Relaxed structures from a DFT study of Ti(N(CH3)2)3Cp adsorbed on Si-terminated C54-TiSi2(111) precovered with 3.3 N(CH3)2 per nm²

They can include metastable forms and reference structures, such as a clean host or a free molecule. Learned potentials proposed many of the starting structures, and made any amorphous part.

A slab (C12H36N6Si64Ti32), relaxed in rev-vdW-DF2 with the first 40 atoms held:
150
Lattice="13.9682 0 0 -5.9337 13.0041 0 0 0 25" pbc="T T F"
Si 10.981 0.555 6
Si 1.509 2.181 6
Si 6.006 3.806 6
Si 10.502 5.432 6
Si 1.03 7.057 6
Si 5.526 8.683 6
Si -3.946 10.308 6
Si 0.551 11.934 6
Si 8.08 1.548 6.934
Si -1.392 3.174 6.934
Si 3.104 4.799 6.934
Si 7.601 6.425 6.934
Si -1.871 8.05 6.934
Si 2.625 9.676 6.934
Si 7.122 11.301 6.934
Si -2.35 12.927 6.934
Ti 13.449 0.798 7.256
Ti 3.977 2.423 7.256
Ti 8.473 4.049 7.256
Ti -0.999 5.674 7.256
Ti 3.498 7.3 7.256
Ti 7.994 8.925 7.256
Ti -1.478 10.551 7.256
Ti 3.019 12.176 7.256
Ti 6.051 0.165 8.19
Ti 10.548 1.791 8.19
Ti 1.076 3.416 8.19
Ti 5.572 5.042 8.19
Ti 10.068 6.667 8.19
Ti 0.597 8.293 8.19
Ti 5.093 9.918 8.19
Ti -4.379 11.544 8.19
Si 1.948 1.04 8.512
Si 6.445 2.666 8.512
Si 10.941 4.291 8.512
Si 1.469 5.917 8.512
Si 5.965 7.542 8.512
Si -3.506 9.168 8.512
Si 0.99 10.793 8.512
Si 5.486 12.419 8.512
Si 8.486 0.459 9.443
Si 12.985 2.074 9.445
Si 3.523 3.702 9.443
Si -1.442 6.943 9.445
Si 3.048 8.577 9.434
Si 7.513 10.208 9.426
Si -1.954 11.842 9.438
Si 8.024 5.332 9.452
Si 4.338 1.307 9.738
Si 8.835 2.926 9.729
Si -0.63 4.533 9.713
Si 3.862 6.168 9.706
Si 8.344 7.806 9.694
Si -1.136 9.431 9.73
Si 3.375 11.051 9.743
Si 7.877 12.678 9.739
Si 0.981 7.138 10.548
Si 10.949 0.674 10.574
Si 1.468 2.306 10.587
Si 5.971 3.942 10.587
Si 10.418 5.503 10.556
Si 5.434 8.779 10.579
Si -3.996 10.41 10.596
Si 0.521 12.049 10.581
Ti 6.813 1.541 11.131
Ti 11.311 3.155 11.114
Ti 1.852 4.782 11.092
Ti 6.336 6.429 11.094
Ti -3.143 7.993 11.077
Ti 1.348 9.626 11.092
Ti 5.84 11.263 11.116
Ti -3.628 12.909 11.126
Ti -1.042 5.729 11.882
Ti 3.445 7.369 11.875
Ti 7.795 8.976 11.865
Ti 13.384 0.838 12.023
Ti 3.924 2.505 12.009
Ti 8.416 4.146 11.954
Ti -1.631 10.565 12.027
Ti 2.912 12.205 12.028
Si 4.795 0.077 12.144
Si -0.719 8.229 12.113
Si 8.336 11.445 12.147
Si 9.299 1.746 12.164
Si -0.159 3.38 12.197
Si 4.349 5.034 12.197
Si 8.745 6.671 12.177
Si 3.819 9.827 12.16
Si 11.027 0.131 12.921
Si 1.612 1.764 12.948
Si 6.136 3.398 12.945
Si 10.658 5.355 12.931
Si 1.167 6.909 12.923
Si -3.99 9.71 12.926
Si 0.573 11.406 12.917
Si 5.63 8.53 13.217
N 12.303 0.644 14.108
N 2.85 2.494 14.084
N 7.378 4.128 14.073
H 1.873 4.387 14.114
H 6.354 5.993 14.13
N -2.713 10.181 14.126
N 1.834 11.854 14.136
H 11.667 2.668 14.244
H 7.057 0.82 14.379
H -2.138 8.146 14.416
H 2.359 9.81 14.422
H -3.436 12.148 14.37
H 6.88 11.617 14.499
H 3.937 0.742 14.585
H 8.498 2.392 14.56
C 2.469 3.743 14.771
C 6.988 5.366 14.767
C 12.082 1.878 14.883
C 7.499 0.017 14.981
C 8.123 3.301 15.037
H 7.892 5.941 15.035
H 3.538 7.721 14.994
N 5.523 8.414 14.967
C -2.191 9.089 14.976
C 2.339 10.754 14.983
C -2.991 11.347 14.973
C 6.847 12.586 15.017
C 3.553 1.647 15.063
H 3.378 4.294 15.066
H 7.509 9.047 15.219
H -0.926 2.234 15.295
H -1.176 9.345 15.326
H 3.366 10.983 15.318
H 8.442 0.375 15.43
H 8.994 3.877 15.396
H -2.051 11.708 15.424
H 7.866 12.829 15.368
H 4.415 2.21 15.463
H 11.386 1.69 15.723
H 1.877 3.517 15.678
H 6.432 5.126 15.695
C 4.368 7.92 15.689
C 6.646 8.734 15.827
H -3.691 11.084 15.79
H 0.866 12.763 15.801
H 2.891 1.372 15.909
H 7.494 3.034 15.91
H -2.847 8.942 15.855
H 1.691 10.623 15.871
H 6.179 12.498 15.896
H 4.598 6.973 16.22
H 6.951 7.863 16.44
H 4.024 8.649 16.451
H 6.394 9.556 16.528

A slab (C12H36N6Si64Ti32), relaxed in rev-vdW-DF2 with the first 40 atoms held:
150
Lattice="13.9682 0 0 -5.9337 13.0041 0 0 0 25" pbc="T T F"
Si 10.981 0.555 6
Si 1.509 2.181 6
Si 6.006 3.806 6
Si 10.502 5.432 6
Si 1.03 7.057 6
Si 5.526 8.683 6
Si -3.946 10.308 6
Si 0.551 11.934 6
Si 8.08 1.548 6.934
Si -1.392 3.174 6.934
Si 3.104 4.799 6.934
Si 7.601 6.425 6.934
Si -1.871 8.05 6.934
Si 2.625 9.676 6.934
Si 7.122 11.301 6.934
Si -2.35 12.927 6.934
Ti 13.449 0.798 7.256
Ti 3.977 2.423 7.256
Ti 8.473 4.049 7.256
Ti -0.999 5.674 7.256
Ti 3.498 7.3 7.256
Ti 7.994 8.925 7.256
Ti -1.478 10.551 7.256
Ti 3.019 12.176 7.256
Ti 6.051 0.165 8.19
Ti 10.548 1.791 8.19
Ti 1.076 3.416 8.19
Ti 5.572 5.042 8.19
Ti 10.068 6.667 8.19
Ti 0.597 8.293 8.19
Ti 5.093 9.918 8.19
Ti -4.379 11.544 8.19
Si 1.948 1.04 8.512
Si 6.445 2.666 8.512
Si 10.941 4.291 8.512
Si 1.469 5.917 8.512
Si 5.965 7.542 8.512
Si -3.506 9.168 8.512
Si 0.99 10.793 8.512
Si 5.486 12.419 8.512
Si 3.522 3.703 9.441
Si 8.024 5.33 9.443
Si -1.477 6.947 9.435
Si 3.028 8.595 9.442
Si -1.937 11.827 9.448
Si 8.512 0.455 9.452
Si 13.001 2.066 9.452
Si 7.531 10.199 9.451
Si 4.337 1.287 9.711
Si 8.84 2.922 9.714
Si -0.64 4.537 9.708
Si 3.846 6.185 9.739
Si 8.357 7.795 9.749
Si -1.12 9.425 9.737
Si 3.385 11.059 9.737
Si 7.883 12.666 9.713
Si 5.948 3.907 10.539
Si 10.902 0.655 10.563
Si 1.437 2.271 10.581
Si 10.417 5.52 10.597
Si 0.991 7.166 10.588
Si 5.489 8.803 10.58
Si -3.993 10.437 10.568
Si 0.522 12.061 10.589
Ti 6.823 1.54 11.083
Ti 11.331 3.147 11.14
Ti 1.821 4.75 11.076
Ti 6.333 6.391 11.134
Ti -3.151 8.023 11.104
Ti 1.358 9.667 11.139
Ti 5.855 11.289 11.119
Ti -3.595 12.915 11.138
Ti 13.414 0.87 11.884
Ti 3.869 2.473 11.884
Ti 8.38 4.146 11.873
Ti -1.168 5.684 11.884
Ti 3.369 7.345 12.034
Ti 7.912 8.968 12.014
Ti -1.525 10.589 12.027
Ti 2.956 12.297 11.959
Si 4.221 4.985 12.119
Si -0.665 8.181 12.14
Si 4.822 0.133 12.199
Si 9.241 1.832 12.216
Si -0.172 3.343 12.224
Si 8.85 6.578 12.217
Si 3.843 9.886 12.172
Si 8.348 11.528 12.218
Si 11.141 0.484 12.929
Si 6.09 3.651 12.905
Si 1.004 6.508 12.923
Si 5.566 8.259 12.931
Si -3.884 9.93 12.912
Si 0.672 11.522 12.956
Si 1.645 1.943 13.168
Si 10.618 5.104 13.208
H 6.808 1.146 14.118
N 2.287 6.957 14.127
N 6.841 8.788 14.113
N -2.592 10.351 14.116
N 1.899 12.284 14.08
H 6.195 10.81 14.239
H -3.157 12.392 14.315
H 2.812 4.911 14.416
H 1.587 8.933 14.37
H 7.341 6.759 14.523
H -2.179 8.287 14.458
H 3.01 10.546 14.579
C 7.428 0.519 14.77
N 1.635 1.81 14.916
N 10.556 4.807 14.93
C 6.624 10.028 14.879
C -2.756 11.572 14.925
H -0.425 1.413 15.047
H 8.484 4.451 14.987
C 2.782 5.854 14.978
C 7.334 7.735 15.026
C 2.024 8.127 14.973
C -2.157 9.245 14.995
H 8.325 1.093 15.056
H 3.695 2.21 15.062
H -1.339 5.074 15.136
C 2.643 11.462 15.05
H 3.803 6.085 15.331
H 8.365 7.969 15.344
H -1.125 9.431 15.341
H 7.587 10.394 15.275
H -1.776 11.88 15.33
H 2.969 8.48 15.422
H 3.518 12.036 15.403
H 6.851 0.278 15.684
C 0.454 1.513 15.702
C 2.826 2.026 15.714
C 9.361 4.423 15.653
C 11.754 4.805 15.748
H 5.94 9.843 15.73
H 1.322 7.873 15.791
H -3.445 11.388 15.771
H 2.121 5.721 15.855
H 6.689 7.669 15.923
H -2.819 9.173 15.879
H 2.013 11.206 15.925
H 9.446 3.392 16.053
H 11.937 3.806 16.191
H 0.573 0.564 16.264
H 3.052 1.147 16.35
H 0.251 2.316 16.439
H 2.708 2.898 16.389
H 9.175 5.1 16.511
H -2.296 5.532 16.582

A slab (C12H36N6Si64Ti32), relaxed in rev-vdW-DF2 with the first 40 atoms held:
150
Lattice="13.9682 0 0 -5.9337 13.0041 0 0 0 25" pbc="T T F"
Si 10.981 0.555 6
Si 1.509 2.181 6
Si 6.006 3.806 6
Si 10.502 5.432 6
Si 1.03 7.057 6
Si 5.526 8.683 6
Si -3.946 10.308 6
Si 0.551 11.934 6
Si 8.08 1.548 6.934
Si -1.392 3.174 6.934
Si 3.104 4.799 6.934
Si 7.601 6.425 6.934
Si -1.871 8.05 6.934
Si 2.625 9.676 6.934
Si 7.122 11.301 6.934
Si -2.35 12.927 6.934
Ti 13.449 0.798 7.256
Ti 3.977 2.423 7.256
Ti 8.473 4.049 7.256
Ti -0.999 5.674 7.256
Ti 3.498 7.3 7.256
Ti 7.994 8.925 7.256
Ti -1.478 10.551 7.256
Ti 3.019 12.176 7.256
Ti 6.051 0.165 8.19
Ti 10.548 1.791 8.19
Ti 1.076 3.416 8.19
Ti 5.572 5.042 8.19
Ti 10.068 6.667 8.19
Ti 0.597 8.293 8.19
Ti 5.093 9.918 8.19
Ti -4.379 11.544 8.19
Si 1.948 1.04 8.512
Si 6.445 2.666 8.512
Si 10.941 4.291 8.512
Si 1.469 5.917 8.512
Si 5.965 7.542 8.512
Si -3.506 9.168 8.512
Si 0.99 10.793 8.512
Si 5.486 12.419 8.512
Si 8.505 0.452 9.449
Si 13.006 2.067 9.438
Si 3.512 3.706 9.437
Si 8.003 5.329 9.436
Si -1.472 6.963 9.435
Si 3.03 8.593 9.444
Si 7.534 10.201 9.448
Si -1.936 11.833 9.444
Si 4.336 1.292 9.704
Si 8.827 2.924 9.699
Si -0.651 4.548 9.732
Si 3.848 6.181 9.74
Si 8.352 7.801 9.739
Si -1.119 9.435 9.733
Si 3.386 11.056 9.734
Si 7.883 12.663 9.71
Si 5.914 3.899 10.548
Si 10.903 0.628 10.556
Si 1.447 2.27 10.569
Si 10.461 5.535 10.588
Si 0.998 7.176 10.574
Si 5.489 8.801 10.576
Si -3.985 10.443 10.591
Si 0.513 12.065 10.582
Ti 6.815 1.543 11.073
Ti 11.313 3.119 11.075
Ti 1.808 4.754 11.087
Ti 6.32 6.382 11.136
Ti -3.146 8.032 11.119
Ti 1.357 9.673 11.141
Ti 5.859 11.281 11.12
Ti -3.599 12.925 11.117
Ti 13.419 0.855 11.875
Ti 3.85 2.481 11.876
Ti 8.335 4.101 11.88
Ti -1.132 5.674 12.024
Ti 3.39 7.352 12.026
Ti 7.934 8.967 12.023
Ti -1.527 10.629 12.006
Ti 2.957 12.283 11.952
Si -0.177 3.313 12.143
Si 4.206 4.985 12.13
Si 8.829 6.575 12.149
Si -0.669 8.204 12.135
Si 4.82 0.161 12.194
Si 9.238 1.79 12.17
Si 3.846 9.887 12.175
Si 8.361 11.512 12.206
Si 11.148 0.468 12.927
Si 6.068 3.649 12.926
Si 10.495 4.862 12.925
Si 1.051 6.56 12.912
Si 5.578 8.272 12.925
Si -3.835 9.883 12.947
Si 0.672 11.551 12.947
Si 1.635 1.976 13.174
H 6.814 1.167 14.107
N -2.198 5.293 14.135
N 2.307 6.996 14.139
N 6.854 8.785 14.112
N -2.578 10.582 14.084
N 1.897 12.301 14.078
H -3.562 12.469 14.148
H 6.215 10.809 14.244
H 12.308 3.25 14.395
H 2.817 4.95 14.431
H -2.911 7.259 14.402
H 1.606 8.972 14.371
H 7.37 6.756 14.512
H -1.48 8.83 14.562
H 3.015 10.57 14.582
C 7.432 0.541 14.761
C -2.948 11.823 14.785
N 1.58 1.873 14.927
C 6.637 10.022 14.883
H 8.332 1.115 15.043
H -0.41 1.198 15.01
C -1.682 4.187 14.966
C 2.791 5.893 14.993
C -2.459 6.454 14.993
C 7.338 7.728 15.024
C 2.042 8.17 14.979
H 3.577 2.498 15.125
C -1.868 9.728 15.05
C 2.639 11.482 15.052
H -2.034 12.376 15.063
H -0.655 4.418 15.297
H 3.812 6.116 15.349
H 7.6 10.382 15.286
H -1.512 6.81 15.434
H 8.358 7.976 15.367
H 2.985 8.525 15.429
H 3.509 12.06 15.41
H -1.008 10.292 15.453
H 6.855 0.308 15.677
C 0.437 1.402 15.683
H 5.948 9.836 15.73
H -3.516 11.588 15.706
C 2.727 2.192 15.755
H 10.819 6.186 15.818
H 1.339 7.919 15.798
H 11.643 4.043 15.856
H 2.126 5.764 15.868
H 6.677 7.646 15.907
H -2.526 9.441 15.895
H 2.007 11.222 15.925
H 0.671 0.463 16.226
H 3.046 1.322 16.364
H 0.117 2.147 16.439
H 2.499 3.018 16.459

A slab (C12H36N6Si64Ti32), relaxed in rev-vdW-DF2 with the first 40 atoms held:
150
Lattice="13.9682 0 0 -5.9337 13.0041 0 0 0 25" pbc="T T F"
Si 10.981 0.555 6
Si 1.509 2.181 6
Si 6.006 3.806 6
Si 10.502 5.432 6
Si 1.03 7.057 6
Si 5.526 8.683 6
Si -3.946 10.308 6
Si 0.551 11.934 6
Si 8.08 1.548 6.934
Si -1.392 3.174 6.934
Si 3.104 4.799 6.934
Si 7.601 6.425 6.934
Si -1.871 8.05 6.934
Si 2.625 9.676 6.934
Si 7.122 11.301 6.934
Si -2.35 12.927 6.934
Ti 13.449 0.798 7.256
Ti 3.977 2.423 7.256
Ti 8.473 4.049 7.256
Ti -0.999 5.674 7.256
Ti 3.498 7.3 7.256
Ti 7.994 8.925 7.256
Ti -1.478 10.551 7.256
Ti 3.019 12.176 7.256
Ti 6.051 0.165 8.19
Ti 10.548 1.791 8.19
Ti 1.076 3.416 8.19
Ti 5.572 5.042 8.19
Ti 10.068 6.667 8.19
Ti 0.597 8.293 8.19
Ti 5.093 9.918 8.19
Ti -4.379 11.544 8.19
Si 1.948 1.04 8.512
Si 6.445 2.666 8.512
Si 10.941 4.291 8.512
Si 1.469 5.917 8.512
Si 5.965 7.542 8.512
Si -3.506 9.168 8.512
Si 0.99 10.793 8.512
Si 5.486 12.419 8.512
Si 8.483 0.473 9.444
Si 3.521 3.71 9.442
Si 8.021 5.324 9.447
Si -1.439 6.951 9.442
Si 3.036 8.584 9.443
Si 7.532 10.205 9.439
Si -1.948 11.841 9.443
Si 13.003 2.077 9.458
Si 4.353 1.325 9.735
Si 8.844 2.929 9.749
Si -0.632 4.543 9.71
Si 3.861 6.162 9.705
Si 8.346 7.8 9.7
Si -1.124 9.424 9.739
Si 3.366 11.06 9.73
Si 7.874 12.674 9.731
Si 5.446 8.786 10.543
Si 10.948 0.676 10.577
Si 1.436 2.286 10.568
Si 6.001 3.921 10.635
Si 10.429 5.521 10.553
Si 0.977 7.145 10.585
Si -3.987 10.422 10.579
Si 0.522 12.06 10.559
Ti 6.33 6.42 11.032
Ti 11.302 3.163 11.105
Ti 1.871 4.771 11.15
Ti -3.129 8.011 11.098
Ti 1.33 9.645 11.085
Ti 5.852 11.271 11.135
Ti -3.632 12.907 11.117
Ti 6.828 1.539 11.21
Ti -1.054 5.758 11.871
Ti 3.388 7.33 11.883
Ti 7.877 8.998 11.886
Ti 13.366 0.87 11.967
Ti 3.865 2.467 12.015
Ti 8.386 4.142 11.984
Ti -1.568 10.558 12.019
Ti 2.939 12.215 12.019
Si 4.786 0.092 12.114
Si 3.744 9.838 12.111
Si 9.326 1.749 12.188
Si -0.257 3.427 12.212
Si 4.436 4.988 12.18
Si 8.74 6.667 12.155
Si -0.615 8.194 12.189
Si 8.346 11.499 12.177
Si 11.055 0.128 12.932
Si 1.574 2.008 12.94
Si 10.643 5.345 12.922
Si 5.608 8.489 12.913
Si -3.931 9.85 12.918
Si 0.6 11.562 12.919
Si 5.994 3.28 13.218
Si 1.162 6.702 13.17
N 12.31 0.691 14.112
N 7.333 4.194 14.088
H 6.273 6.041 14.116
N -2.636 10.266 14.116
N 1.936 11.782 14.14
H 11.602 2.69 14.232
H 2.134 9.667 14.325
H -3.147 12.313 14.319
N 4.714 2.685 14.383
H -2.216 8.201 14.434
H 7.513 0.817 14.485
H 6.947 11.685 14.53
H 5.291 0.666 14.627
H 8.515 2.506 14.629
H 3.955 4.658 14.659
C 6.965 5.467 14.743
C 12.069 1.93 14.872
H 7.871 6.075 14.908
N 1.152 6.538 14.914
C 2.285 10.578 14.921
C -2.818 11.47 14.941
H -0.854 5.916 15.009
C -2.188 9.154 14.981
C 6.912 12.665 15.026
C 1.939 12.943 15.033
C 8.134 3.432 15.071
H 3.158 7.141 15.099
C 4.811 1.472 15.194
H -0.941 2.329 15.245
C 4.014 3.698 15.191
H 3.345 10.623 15.227
H -1.15 9.336 15.311
H 7.936 12.94 15.334
H 8.9 0.136 15.388
H 2.981 3.364 15.395
H 9.005 4.042 15.368
H -1.859 11.729 15.417
H 3.797 1.14 15.477
H 11.407 1.732 15.738
H 6.487 5.274 15.721
C -0.002 6.111 15.679
C 2.302 6.864 15.735
H -3.567 11.292 15.736
H 1.653 10.516 15.828
H -2.84 9.072 15.871
H 6.278 12.583 15.93
H 1.292 12.772 15.915
H 7.543 3.201 15.979
H 5.385 1.651 16.125
H 4.532 3.857 16.157
H 0.212 5.177 16.238
H 2.6 6.007 16.37
H -0.306 6.88 16.418
H 2.087 7.715 16.413

A slab (C23H59N9Si64Ti33), relaxed in rev-vdW-DF2 with the first 40 atoms held:
188
Lattice="13.9682 0 0 -5.9337 13.0041 0 0 0 30" pbc="T T F"
Si 10.981 0.555 6
Si 1.509 2.181 6
Si 6.006 3.806 6
Si 10.502 5.432 6
Si 1.03 7.057 6
Si 5.526 8.683 6
Si -3.946 10.308 6
Si 0.551 11.934 6
Si 8.08 1.548 6.934
Si -1.392 3.174 6.934
Si 3.104 4.799 6.934
Si 7.601 6.425 6.934
Si -1.871 8.05 6.934
Si 2.625 9.676 6.934
Si 7.122 11.301 6.934
Si -2.35 12.927 6.934
Ti 13.449 0.798 7.256
Ti 3.977 2.423 7.256
Ti 8.473 4.049 7.256
Ti -0.999 5.674 7.256
Ti 3.498 7.3 7.256
Ti 7.994 8.925 7.256
Ti -1.478 10.551 7.256
Ti 3.019 12.176 7.256
Ti 6.051 0.165 8.19
Ti 10.548 1.791 8.19
Ti 1.076 3.416 8.19
Ti 5.572 5.042 8.19
Ti 10.068 6.667 8.19
Ti 0.597 8.293 8.19
Ti 5.093 9.918 8.19
Ti -4.379 11.544 8.19
Si 1.948 1.04 8.512
Si 6.445 2.666 8.512
Si 10.941 4.291 8.512
Si 1.469 5.917 8.512
Si 5.965 7.542 8.512
Si -3.506 9.168 8.512
Si 0.99 10.793 8.512
Si 5.486 12.419 8.512
Si 8.505 0.451 9.449
Si 13.006 2.066 9.439
Si 3.513 3.706 9.438
Si 8.003 5.328 9.437
Si -1.473 6.963 9.435
Si 3.031 8.592 9.444
Si 7.533 10.201 9.449
Si -1.936 11.834 9.445
Si 4.337 1.293 9.705
Si 8.828 2.922 9.7
Si -0.652 4.547 9.725
Si 3.848 6.18 9.74
Si 8.352 7.801 9.741
Si -1.121 9.436 9.732
Si 3.386 11.056 9.735
Si 7.883 12.662 9.713
Si 5.915 3.901 10.546
Si 10.903 0.628 10.56
Si 1.45 2.271 10.57
Si 10.458 5.534 10.587
Si 0.995 7.178 10.565
Si 5.489 8.799 10.577
Si -3.985 10.443 10.594
Si 0.512 12.065 10.583
Ti 6.815 1.544 11.072
Ti 11.312 3.121 11.078
Ti 1.807 4.756 11.087
Ti 6.321 6.382 11.136
Ti -3.145 8.032 11.119
Ti 1.358 9.672 11.141
Ti 5.859 11.278 11.122
Ti -3.599 12.925 11.119
Ti 13.42 0.856 11.879
Ti 3.853 2.482 11.877
Ti 8.342 4.101 11.88
Ti -1.13 5.679 12.007
Ti 3.389 7.354 12.02
Ti 7.933 8.962 12.028
Ti -1.532 10.633 12.007
Ti 2.955 12.283 11.953
Si -0.178 3.314 12.134
Si 4.208 4.986 12.134
Si -0.676 8.211 12.13
Si 4.822 0.162 12.196
Si 9.237 1.789 12.177
Si 8.833 6.574 12.155
Si 3.847 9.888 12.177
Si 8.358 11.509 12.21
Si 11.148 0.468 12.933
Si 6.07 3.642 12.918
Si 10.511 4.876 12.931
Si 1.039 6.58 12.897
Si 5.575 8.275 12.928
Si 0.672 11.543 12.947
Si -3.837 9.879 12.952
Si 1.634 1.99 13.178
H 6.797 1.155 14.119
N -2.159 5.31 14.122
N 2.288 7.014 14.122
N 6.86 8.747 14.123
N -2.587 10.596 14.085
N 1.893 12.294 14.082
H -3.593 12.472 14.142
H 6.262 10.781 14.294
H 12.336 3.267 14.397
H 2.755 4.955 14.414
H -2.852 7.283 14.384
H 1.608 8.995 14.364
H 7.323 6.698 14.481
H -1.451 8.87 14.569
H 3.032 10.576 14.583
C 7.42 0.528 14.769
C -2.97 11.836 14.781
N 1.59 1.912 14.931
C -1.597 4.218 14.943
C 6.668 9.973 14.918
H -0.401 1.244 15.037
C 2.769 5.903 14.968
C -2.373 6.488 14.969
C 7.327 7.661 15.011
C 2.04 8.186 14.967
H 8.317 1.104 15.055
H 3.592 2.538 15.109
C -1.866 9.755 15.056
C 2.645 11.483 15.054
H -2.062 12.401 15.056
H -0.543 4.441 15.187
H 3.802 6.104 15.287
H 8.36 7.869 15.342
H 7.638 10.306 15.328
H -1.402 6.849 15.351
H 2.989 8.531 15.413
H 3.509 12.07 15.413
H -1.022 10.339 15.468
H 6.844 0.286 15.685
C 0.452 1.454 15.701
C 2.747 2.236 15.747
H 7.804 3.846 15.722
H 9.361 4.679 15.683
H -3.535 11.599 15.704
H 5.879 4.774 15.752
H 10.95 6.245 15.835
H 1.339 7.938 15.79
H 5.976 9.785 15.762
H 11.799 4.107 15.882
H 2.132 5.796 15.867
H 6.681 7.581 15.907
H -2.523 9.45 15.895
H 2.016 11.213 15.927
H 9.304 2.952 16.097
C 8.77 3.916 16.233
H 0.688 0.522 16.255
H 3.071 1.371 16.36
H 0.14 2.211 16.45
H 2.53 3.068 16.447
C 5.576 4.543 16.772
H 6.21 2.409 17.013
C 5.737 3.295 17.432
H 4.689 6.469 17.468
N 8.64 4.254 17.639
C 4.935 5.43 17.671
H 8.557 8.27 17.8
H 10.685 4.804 17.852
H 10.34 3.087 18.156
H 9.375 6.723 18.157
C 9.936 4.112 18.291
H 6.211 8.571 18.414
C 8.65 7.45 18.542
Ti 7.102 4.901 18.639
C 5.201 3.418 18.736
N 7.363 6.822 18.797
C 4.707 4.742 18.886
C 6.404 7.825 19.217
H 9.862 4.329 19.363
H 5.185 2.644 19.499
H 5.446 7.377 19.508
H 9.066 7.902 19.467
H 4.26 5.153 19.789
H 7.706 2.345 19.876
H 6.783 8.395 20.09
N 7.614 4.38 20.433
C 7.728 2.975 20.777
H 8.685 2.774 21.301
H 7.674 6.28 21.327
H 6.914 2.64 21.455
C 7.722 5.22 21.607
H 8.68 5.042 22.139
H 6.911 5.016 22.338
